Calculated properties

With PBE+D3, we obtain for a two-dimensional structure of Al$_2$CuS$_4$ a formation energy per atom of -0.81 eV atom⁻¹. Calculations on GaAlSc$_4$N$_6$ (space group Pmmn, No. 59) ((2,2) superlattice) with DFT (PBE) yield a formation energy per atom of -1.40 eV atom⁻¹.